Mn2Fe2PdNi in P2/m by MACE-MPA-0 (machine-learned potential) → K0 100 GPa